Computed values

## Sr2AlTaO6 (P4/mmm, tetragonal), applied [001]–[100] shear of +2.4%
PET-OMat-S (machine-learned potential) results
energy relative to the unstrained structure: 2.432 meV per atom
τ_shear: 2.627 GPa

## K4ZnBiAs (R3m), +1% biaxial strain in the (10-10) plane
PBE results
energy relative to the unstrained structure: 0.747 meV per atom
avg. in-plane stress (+ = tension): 0.282 GPa

## Hf2Ti5N7 (Immm, orthorhombic), (001) in-plane biaxial strain of -3.6%
GFN1-xTB (tight binding) results
energy relative to the unstrained structure: 30.19 meV per atom
avg. in-plane stress (+ = tension): -15.77 GPa

## WSeTe (P-6m2, hexagonal), (0001) in-plane biaxial strain of +2%
rev-vdW-DF2 results
energy relative to the unstrained structure: 9.993 meV per atom
avg. in-plane stress (+ = tension): 3.399 GPa

## CdSn5O6 (Pmm2, orthorhombic), (001) in-plane biaxial strain of -1.5%
LDA results
energy relative to the unstrained structure: 3.698 meV per atom
avg. in-plane stress (+ = tension): -2.520 GPa

## 4H-SiC (P63mc), -1% biaxial strain in the (11-20) plane
PBEsol results
energy relative to the unstrained structure: 3.632 meV per atom
avg. in-plane stress (+ = tension): -5.614 GPa

## GeSi5C5Sn (Cm), +3.6% shear strain between [100] and [010]
PET-MAD-S 1.6 (machine-learned potential) results
energy relative to the unstrained structure: 5.431 meV per atom
τ_shear: 3.868 GPa

## hawleyite (CdS), (110) in-plane biaxial strain of +0.75%
PET-OMat-S (machine-learned potential) results
energy relative to the unstrained structure: 0.802 meV per atom
avg. in-plane stress (+ = tension): 0.649 GPa

## YGa2Al3N6 (P3m1), +2% biaxial strain in the (11-20) plane
PET-OMAD-S (machine-learned potential) results
energy relative to the unstrained structure: 9.607 meV per atom
avg. in-plane stress (+ = tension): 6.466 GPa

## ordered Ge0.6Si0.4 (R3m, rhombohedral), (100) in-plane biaxial strain of +3%
Tersoff (force field) results
energy relative to the unstrained structure: 22.15 meV per atom
avg. in-plane stress (+ = tension): 5.204 GPa

## open-framework Si (Si24), -3.6% axial strain along [010] at fixed cross-section
MACE-MPA-0 (machine-learned potential) results
energy relative to the unstrained structure: 15.36 meV per atom
σ (uniaxial, tension positive): -6.319 GPa

## ZrRuN2 (R-3m, rhombohedral), (0001) in-plane biaxial strain of +1%
PET-OMAD-S+D3(BJ) (machine-learned potential) results
energy relative to the unstrained structure: 5.370 meV per atom
avg. in-plane stress (+ = tension): 7.649 GPa